DFT results

an excess oxygen atom in a-Ru$_{72}$B$_{28}$ (mean over cells, without zero-point energy) was studied in RPBE on rescaled r²SCAN geometries (remark: not checked against measurements; leaves out a cell with no converged saddle; for H in metallic glasses such barriers are mostly above the measured ones; a learned potential made the glass), where its activation energy for permeation per atom relative to triplet O$_2$ gas equals 1.35 eV and its E$_a$ for diffusion equals 1.44 eV. an excess oxygen atom in a-TaC (in one cell, at the highest saddle of the easiest endless path, with nearby atoms Ta 1.89, Ta 2.03, C 2.30 Å away, without zero-point energy) was studied in PBEsol on rescaled r²SCAN geometries (remark: not checked against measurements; for H in metallic glasses such barriers are mostly above the measured ones; a learned potential made the glass), where its activation energy for permeation per atom relative to triplet O$_2$ gas equals -0.39 eV. an excess hydrogen atom in a-Ti$_{35}$Al$_{15}$N$_{50}$ (in one cell, at the highest saddle of the easiest endless path, with nearby atoms Ti 1.69, Al 1.88, N 2.06 Å away, without zero-point energy) was studied in RPBE on rescaled r²SCAN geometries (remark: not checked against measurements; one hop may have a higher saddle; for H in metallic glasses such barriers are mostly above the measured ones; a learned potential made the glass), where its activation energy of permeability (per atom, from H$_2$ gas) equals 1.42 eV and its E$_a$ for diffusion equals 1.84 eV. an excess carbon atom in a-Ti$_{42}$Si$_8$N$_{50}$ (in one cell, at the highest saddle of the easiest endless path, with nearby atoms Ti 1.99, Ti 2.01, Ti 2.13 Å away, without zero-point energy) was studied in PBEsol on rescaled r²SCAN geometries (remark: not checked against measurements; for H in metallic glasses such barriers are mostly above the measured ones; a learned potential made the glass), where its activation energy of permeation (per atom, from diamond) equals 2.66 eV and its E$_a$ for diffusion equals 3.77 eV. Within r2SCAN, an excess oxygen atom in a-Ru$_{70}$Ta$_{30}$ (in one cell, at the highest saddle of the easiest endless path, with nearby atoms Ru 1.99, Ru 2.03, Ru 2.04, Ta 2.16, Ta 2.65 Å away, without zero-point energy) (remark: not checked against measurements; for H in metallic glasses such barriers are mostly above the measured ones; a learned potential made the glass) is found to have an activation energy for permeation per atom relative to triplet O$_2$ gas of -0.66 eV. Within r2SCAN, an excess fluorine atom in a-Ta$_{36}$Si$_{14}$N$_{50}$ (in one cell, at the highest saddle of the easiest endless path, with nearby atoms Si 1.88, Ta 2.07, Si 2.16 Å away, without zero-point energy) (remark: not checked against measurements; for H in metallic glasses such barriers are mostly above the measured ones; a learned potential made the glass) is found to have an activation energy of permeability (per atom, from F$_2$ gas) of -1.59 eV and an E$_a$ for diffusion of 2.65 eV. Within r2SCAN, an excess oxygen atom in a-TiSi (mean over cells, without zero-point energy) (remark: not checked against measurements; for H in metallic glasses such barriers are mostly above the measured ones; a learned potential made the glass) is found to have an activation energy for permeation per atom relative to triplet O$_2$ gas of -2.01 eV. Within PBEsol on rescaled r²SCAN geometries, an excess fluorine atom in a-Ru$_{50}$Ta$_{50}$ (in one cell, at the highest saddle of the easiest endless path, with nearby atoms Ta 2.08, Ta 2.08, Ta 2.17, Ta 2.57, Ta 2.63 Å away, without zero-point energy) (remark: not checked against measurements; for H in metallic glasses such barriers are mostly above the measured ones; a learned potential made the glass) is found to have an activation energy of permeability (per atom, from F$_2$ gas) of -0.20 eV and an E$_a$ for diffusion of 1.39 eV.